{"formula": "Cr2GaC MAX phase", "case": "cobalt substituting for chromium, 1 in 16", "xc": "PBEsol", "substitution energy [eV]": 0.59}
{"formula": "La2Au6Al (11-20) surface", "sg": "P-3m1", "case": "9.4 Å film", "xc": "WC", "remark": "doubtful: it includes the strain energy of another functional's geometry", "surface energy [J/m²]": 1.22}
{"formula": "ordered Hf0.5Ti2.5NbN4", "sg": "I4/mmm", "case": "neutral vacant nitrogen site (next to 1 Hf, 2 Nb and 3 Ti), 32-atom cell, from the pure elements", "xc": "PET-MAD-S 1.6 (machine-learned potential)", "defect formation energy [eV]": 1.95}
{"formula": "Au2Ag2GaSn7", "sg": "Cm", "case": "close pair", "xc": "PBEsol", "remark": "doubtful", "interaction energy of the pair (negative for attraction) [eV]": -0.042}
{"formula": "NaLi2AgI4 (100) surface", "sg": "I-42m", "case": "13.2 Å film", "xc": "HSE06", "computed band gap [eV]": 3.57}
{"formula": "ordered In0.5Al0.5As0.25Sb0.75", "sg": "P3m1", "case": "neutral vacant aluminum site (next to 1 As and 3 Sb), 32-atom cell, from the pure elements", "xc": "PBEsol", "remark": "doubtful", "defect formation energy [eV]": 2.42}
{"formula": "Zr3VC2", "sg": "P63/mmc", "xc": "PBEsol+DMFT", "remark": "not the ground state", "largest lasting moment of a d shell in the paramagnet [μB]": 2.281, "largest instantaneous moment of a d shell [μB]": 2.865}
{"formula": "MgF2", "case": "(110) thin film, about 10 Å thick, with H for the outermost F", "xc": "HISS", "electron affinity [eV]": 1.57}
{"formula": "MnFeAl2", "sg": "I-4m2", "case": "neutral Al vacancy (site 1 of 2), 36-atom cell, from the pure elements", "xc": "r²SCAN+rVV10", "remark": "doubtful: it includes the strain energy of another functional's geometry", "defect formation energy [eV]": 2.09}
{"formula": "Ag6Al", "case": "(101) film, about 9 Å thick ({771} on the underlying cubic axes), with Zn for the outermost Ag", "xc": "HISS", "density of states within about 0.2 eV of the Fermi level [states/eV per atom]": 0.259}
{"formula": "BiSb3Se2Te4", "sg": "Pm", "xc": "rev-vdW-DF2", "energy of mixing from Sb2SeTe2 and Bi2SeTe2 in the R-3m structure [meV/atom]": 1.827}
{"formula": "In3GaAl2N6", "sg": "C2", "case": "Cd substituting for Al, 1 in 8", "xc": "r2SCAN", "substitution energy [eV]": 5.57}